Simulation summary

P-4m2 Si3Ge with 1.56% of the Ge atoms replaced by P (1.9×10²⁰ cm⁻³), ordered alloy, periodic dopants (q = 0, site sym. -42m), undoped r2SCAN cell | r2SCAN (remark: not checked against measurements) | mean nearest-neighbor distance of P 2.350 Å | displacement of P from the lattice site 0.00 Å | mean nearest-neighbor distance of the replaced atom in the undoped host 2.396 Å
2H-MoSe2 (P63/mmc) with P on 1.56% of the Se sites (5.0×10²⁰ cm⁻³), bulk layered crystal, periodic array of neutral dopants, at the undoped r2SCAN+rVV10 lattice, site symmetry 3m | r²SCAN+rVV10 (remark: not checked against measurements) | mean nearest-neighbor distance of P 2.418 Å | displacement of P from the lattice site 0.14 Å | magnetic moment per dopant 0.10 μB | mean nearest-neighbor distance of the replaced atom in the undoped host 2.530 Å